DFT results

Q: What does r2SCAN ΔSCF on r2SCAN+rVV10 geometries give for a surface Hf atom (bonded to 6 O, and to N of the adsorbate; 1.7 Å below the adsorbate-free surface's top heavy atom; one of 2 alike) beside the adsorbed product of the step O-Hf(NEtMe)3* → O-Hf(NEtMe)(NMeCHMe)* + HNEtMe (earlier: Hf(NEtMe)4 binds at O-H and loses NEtMe as HNEtMe) on hydroxylated m-HfO$_{2}$($\bar{1}$11) with terminal and bridging OH coverages of 2.3 and 2.3 nm⁻² (at a coverage of 0.76/nm²) (remark: its lab check passed, but had no case like this; its calibration, in a metal, may not carry over; the product may have lower forms; less sure, as electrons probably drifted into a level that the hole pulls down; less sure for a transition metal in a compound)?
A: The Hf 4f7/2 core-level binding energy (CLBE, from the surface's pre-adsorption vacuum level, aligned to one measured peak) is 21.17 eV.